First-principles data

With sX-LDA, we obtain for ordered Cd0.4Hg0.6Se0.4Te0.2S0.4 (Pm) (remark: doubtful: it includes the strain energy of another functional's geometry) a Cd2Hg3Se2Te3–Cd2Hg3Se2S3 mixing energy (R3m endmembers as reference) of 15.58 meV/atom.
With HSE06, we obtain for ordered Cd0.4Hg0.6Se0.4Te0.5S0.1 (Pm) (remark: doubtful: it includes the strain energy of another functional's geometry) a Cd2Hg3Se2Te3–Cd2Hg3Se2S3 mixing energy (R3m endmembers as reference) of -4.728 meV/atom.